Computed values

| compound | system | theory | remark | result |
|---|---|---|---|---|
| bare Ru(0001) | reaction Ru(EtCp)2 → C14H17Ru* + H* (by C-H scission; Ru(EtCp)2 = bis(ethylcyclopentadienyl)ruthenium) at a full inhibitor layer of octylphosphonic acid (bound by OctPO3H2 → PC8H18O3* + ½ H2; 5.7 per nm²), 1.57 nm² cell | rev-vdW-DF2//r²SCAN+rVV10 | not checked against measurements; a structure isn't fully relaxed; a surface atom is drawn up, over an unknown barrier; from a constrained structure, not a true saddle | transition-state energy (relative to the separated reactants) 12.34 eV; activation barrier (from the adsorbed state) 12.80 eV; shift of the transition-state energy by the inhibitor (inhibited less uninhibited surface, each at its best site) 14.17 eV |
| O-precovered W(110) (θ = 0.5 ML, threefold hollows, 2×1 structure) | reaction Ru(tmm)(CO)3 → Ru(CO)3* + tmm* (Ru(tmm)(CO)3 = tricarbonyl(trimethylenemethane)ruthenium), surface cell area 1.13 nm² | optB88-vdW//r²SCAN+rVV10 | r2SCAN+rVV10 missed its lab check on barriers; a structure isn't fully relaxed; the saddle covers only part of the step; the saddle may be that of another motion | transition-state energy (relative to the separated reactants) 0.09 eV |
| amorphous Si3N4, surface groups: 4.3 NH2/nm² + 4.3 NH/nm² | reaction N-H* + HfCl4 → N-HfCl3* + HCl at a full inhibitor layer of (3-aminopropyl)triethoxysilane (bound by APTES → SiC9H22NO3* + H*; 1.7 per nm²), less one molecule per cell,, surface cell area 1.16 nm² | optB88-vdW//r²SCAN+rVV10 | not checked against measurements; an unconfirmed saddle; its edge-sharing tetrahedra may be unusually reactive; one patch of a glass that a learned potential made; the slab has a lower form | transition-state energy (relative to the separated reactants) -1.71 eV; activation barrier (from the adsorbed state) 0.64 eV; shift of the transition-state energy by the inhibitor (inhibited less uninhibited surface, each at its best site) -0.49 eV |
| amorphous WO3 with 4.1 OH per nm² (a model of tungsten's native oxide) | reaction [C4H9O3P]H* + Ru(EtCp)2 → [C4H9O3P]Ru(EtCp)* + EtCpH (Ru(EtCp)2 = bis(ethylcyclopentadienyl)ruthenium) at a full inhibitor layer of butylphosphonic acid (bound by BuPO3H2 + OH* → PC4H10O3* + H2O; 1.4 per nm²), 1.46 nm² cell | r²SCAN+rVV10 | not checked against measurements; an electron may have moved between the precursor and the surface; may be too low, as electrons probably enter the slab's coarsely sampled conduction band; one patch of a glass that a learned potential made | transition-state energy (relative to the separated reactants) 1.55 eV |
| amorphous SiO2 surface bearing 4.1 OH groups per nm² | reaction O-[C3H9Si]* + AlHMe2 → O-AlHMe* + [C3H9Si]Me (AlHMe2 = hydridodimethylaluminium) at a full inhibitor layer of (dimethylamino)trimethylsilane (bound by SiMe3(NMe2) + H* → SiC3H9* + C2H7N; 2.8 per nm²), surface cell area 1.45 nm² | ωB97M-V//r²SCAN+rVV10 | not checked against measurements; one patch of a glass that a learned potential made; the slab has a lower form | transition-state energy (relative to the separated reactants) 0.52 eV; activation barrier (from the adsorbed state) 1.44 eV; reaction energy (from the separated reactants to the adsorbed products) -0.71 eV; reaction energy (from the separated reactants to the separated products) -1.09 eV |
| OH-terminated disordered RuO2 layer on Ru(0001) at 3.8 OH/nm², modelling native ruthenium oxide | reaction O-H* + Hf(NEtMe)4 → O-Hf(NEtMe)3* + HNEtMe (Hf(NEtMe)4 = tetrakis(ethylmethylamido)hafnium), surface cell area 1.57 nm² | rev-vdW-DF2//r²SCAN+rVV10 | r2SCAN+rVV10 missed its lab check on barriers; a lower path may exist; a structure isn't fully relaxed; its electronic state is in doubt; one patch of a glass that a learned potential made | transition-state energy (relative to the separated reactants) -2.18 eV |
| native oxide of Co metal (wurtzite CoO(0001) model, 5.7 bridging OH groups per nm²) | reaction O-H* + MoO2Cl2 → O-MoO2Cl* + HCl at a full inhibitor layer of acetylacetone (enol) (bound by Hacac + OH* → C5H7O2* + H2O; 2.8 per nm²), surface cell area 1.40 nm² | optB88-vdW//r²SCAN+rVV10 | not checked against measurements; from a constrained structure, not a true saddle; the top may be a constrained point on the way into the layer; the true top may be higher; this method nearly closes the oxide's gap | transition-state energy (relative to the separated reactants) -0.82 eV; activation barrier (from the adsorbed state) 1.72 eV; shift of the transition-state energy by the inhibitor (inhibited less uninhibited surface, each at its best site) 0.61 eV |
| clean (010) surface of orthorhombic NiSi (Pnma, b < a and b < c) | reaction [C4H9S]* + Ru(EtCp)2 → EtCp* + [C4H9S]Ru(EtCp) (Ru(EtCp)2 = bis(ethylcyclopentadienyl)ruthenium) at a full inhibitor layer of butanethiol (bound by BuSH → C4H9S* + H*; 4.4 per nm²), less one molecule per cell,, surface cell area 1.13 nm² | rev-vdW-DF2//r²SCAN+rVV10 | not checked against measurements; from a constrained structure, not a true saddle; the reference layer relaxed to a lower form; the slab has a lower form | transition-state energy (relative to the separated reactants) 2.96 eV; activation barrier (from the adsorbed state) 3.54 eV |
| clean Cu(111) | reaction HfCp(OMe)3 → Hf(C5H5)(OMe)2* + OMe* (HfCp(OMe)3 = (cyclopentadienyl)trimethoxohafnium) at a full inhibitor layer of aniline (bound by aniline → C6H6N* + ½ H2; 5.4 per nm²), less one molecule per cell,, surface cell area 1.48 nm² | optB88-vdW//r²SCAN+rVV10 | not checked against measurements; a structure isn't fully relaxed; from a constrained structure, not a true saddle | transition-state energy (relative to the separated reactants) 1.80 eV; activation barrier (from the adsorbed state) 2.53 eV; shift of the transition-state energy by the inhibitor (inhibited less uninhibited surface, each at its best site) 2.16 eV |
| clean Co(0001) | reaction [C4H7O]* + Hf(NMe2)4 → NMe2* + [C4H7O]Hf(NMe2)3* (Hf(NMe2)4 = tetrakis(dimethylamido)hafnium) at a full inhibitor layer of butanal (bound by butanal → C4H7O* + ½ H2; 6.1 per nm²), less one molecule per cell,, surface cell area 1.47 nm² | r²SCAN+rVV10 | not checked against measurements; from a constrained structure, not a true saddle; the reference layer relaxed to a lower form | transition-state energy (relative to the separated reactants) 3.25 eV; activation barrier (from the adsorbed state) 3.81 eV |
| amorphous HfO2 surface bearing 6.7 OH groups per nm² | reaction O-H* + Hf(NMe2)4 → O-Hf(NMe2)3* + HNMe2 (Hf(NMe2)4 = tetrakis(dimethylamido)hafnium) at a full inhibitor layer of octylphosphonic acid (bound by OctPO3H2 + OH* → PC8H17O3* + H* + H2O; 5.0 per nm²), surface cell area 1.19 nm² | rev-vdW-DF2//r²SCAN+rVV10 | not checked against measurements; from a constrained structure, not a true saddle; one patch of a glass that a learned potential made; the reference layer relaxed to a lower form | transition-state energy (relative to the separated reactants) 15.78 eV; activation barrier (from the adsorbed state) 16.30 eV; shift of the transition-state energy by the inhibitor (inhibited less uninhibited surface, each at its best site) 17.45 eV |
| amorphous Al2O3 surface bearing 7.2 OH groups per nm² | reaction WOCl4 → WOCl3* + Cl* at a full inhibitor layer of aniline (bound by aniline + OH* → C6H6N* + H2O; 4.5 per nm²), less one molecule per cell,, surface cell area 1.11 nm² | r²SCAN+rVV10 | not checked against measurements; from a constrained structure, not a true saddle; one patch of a glass that a learned potential made; the slab has a lower form | transition-state energy (relative to the separated reactants) 1.32 eV; activation barrier (from the adsorbed state) 2.07 eV; shift of the transition-state energy by the inhibitor (inhibited less uninhibited surface, each at its best site) 2.49 eV |
| hydroxylated m-ZrO2(-111) with 4.5 bridging OH/nm² | reaction O-H* + MoO2(acac)2 → O-MoO(OH)(acac)2* (MoO2(acac)2 = bis(acetylacetonato)dioxomolybdenum), surface cell area 1.33 nm² | optB88-vdW//r²SCAN+rVV10 | r2SCAN+rVV10 missed its lab check on barriers; crowded by its periodic images | transition-state energy (relative to the separated reactants) -0.67 eV |
| clean Pt(111) | reaction Ru(acac)2(CO)2 → Ru(acac)2(CO)* + CO* (Ru(acac)2(CO)2 = bis(acetylacetonato)dicarbonylruthenium), surface cell area 1.67 nm² | RPBE//r²SCAN+rVV10 | r2SCAN+rVV10 missed its lab check on barriers; its electronic state is in doubt | transition-state energy (relative to the separated reactants) 1.65 eV |
| bare (100) face of TiN | reaction [C6H6N]* + Ru(EtCp)(NC4H4) → EtCp* + [C6H6N]Ru(NC4H4) (Ru(EtCp)(NC4H4) = (ethylcyclopentadienyl)(pyrrolyl)ruthenium) at a full inhibitor layer of aniline (bound by aniline → C6H6N* + ½ H2; 4.5 per nm²), surface cell area 1.78 nm² | r²SCAN+rVV10 | not checked against measurements; from a constrained structure, not a true saddle | transition-state energy (relative to the separated reactants) 5.91 eV |